BeCu2Cl4 (beryllium copper chloride) [I-42m], under 8 GPa pressure
functional: PBEsol+D3(BJ)
cell volume per atom: 16 Å³/atom

Ta2AuZn intermetallic [P4/mmm]
functional: PET-OMat-S (machine-learned potential)
cell volume per atom: 17 Å³/atom

LaPdIrGe2 (lanthanum palladium iridium germanide) [I-4m2]
functional: DFT (PBEsol)
cell volume per atom: 19 Å³/atom

BaCaSb2N2 [P-4m2]
functional: PET-MAD-S 1.6 (machine-learned potential)
cell volume per atom: 22 Å³/atom

Au2Cs2Se5Te [C2]
functional: r2SCAN meta-GGA
cell volume per atom: 34 Å³/atom

InNa2S3ScSe [Pm]
functional: r2SCAN meta-GGA
cell volume per atom: 21 Å³/atom

Co4Ti3Ni intermetallic [Im-3m]
functional: DFT (PBEsol)
cell volume per atom: 12 Å³/atom

Ti2CuGe (titanium copper germanide) [P4/mmm]
functional: PET-OMat-S (machine-learned potential)
cell volume per atom: 15 Å³/atom

GeSe2Si3Te2Zr4 [Fmm2]
functional: DFT (PBEsol)
cell volume per atom: 20 Å³/atom

BiF5Na2O [I4mm]
functional: HSE06 hybrid DFT
cell volume per atom: 18 Å³/atom

Mg2AgAu4 [I4/mmm]
functional: r2SCAN meta-GGA
cell volume per atom: 19 Å³/atom

BaSrMgAs2 (barium strontium magnesium arsenide) [Cmc21], under 1 GPa pressure
functional: SG4
cell volume per atom: 29 Å³/atom

Mg3SnO (magnesium tin oxide) [Pm-3m]
functional: HSE06 hybrid DFT
cell volume per atom: 16 Å³/atom

TiRuRhSn intermetallic [F-43m]
functional: DFT-LDA
cell volume per atom: 15 Å³/atom

NbW2Si6 (niobium tungsten silicide) [C222]
functional: N12
cell volume per atom: 14 Å³/atom

Ag2AsBiO6 [C2]
functional: r2SCAN meta-GGA
cell volume per atom: 14 Å³/atom

ScGaAlN3 (scandium gallium aluminum nitride) [P3m1], -0.5% strain applied along the [1-100] axis
functional: PET-OMat-S (machine-learned potential)
cell volume per atom: 10 Å³/atom

NaIrSe2 (sodium iridium selenide) [R-3m]
functional: DFT (PBEsol)
cell volume per atom: 20 Å³/atom

At3BrHg2 [Cm]
functional: rVV10
cell volume per atom: 39 Å³/atom

TiTe3 (titanium telluride) [P21/m]
functional: DFT-LDA
cell volume per atom: 26 Å³/atom

BaZrAu2Ga2 intermetallic [Amm2]
functional: DFT (PBEsol)
cell volume per atom: 22 Å³/atom

Li2MgZn [Fm-3m]
functional: LAK
cell volume per atom: 17 Å³/atom

RbMgAgTe2 (rubidium magnesium silver telluride) [I-4m2], +1% strain applied along the [001] axis
functional: PET-OMat-S (machine-learned potential)
cell volume per atom: 33 Å³/atom

CaSnS2 (calcium tin sulfide) [P4/mmm]
functional: PET-MAD-S 1.6 (machine-learned potential)
cell volume per atom: 24 Å³/atom

ordered Cs0.4Li0.6At [C2/m]
functional: HSE06 hybrid DFT
cell volume per atom: 43 Å³/atom

KLi2Bi intermetallic [Pmmn]
functional: DFT (PBEsol)
cell volume per atom: 28 Å³/atom

Rb2CdO2 (rubidium cadmium oxide) [I4/mmm]
functional: DFT-LDA
cell volume per atom: 22 Å³/atom

HgPbS2 (mercury lead sulfide) [P-4m2], under 0.5 GPa pressure
functional: HSE06 hybrid DFT
cell volume per atom: 30 Å³/atom

BeCdSeTe [Pmm2], +0.5% strain applied along the [001] axis
functional: PET-OMAD-S (machine-learned potential)
cell volume per atom: 25 Å³/atom

ZrIrP (zirconium iridium phosphide) [P-62m]
functional: vdW-DF3-opt1
cell volume per atom: 15 Å³/atom

AlAs2B [P-4m2], biaxially strained by -1% in the (001) plane
functional: AM05
cell volume per atom: 18 Å³/atom

InAl3N3As [Pm]
functional: DFT-LDA
cell volume per atom: 14 Å³/atom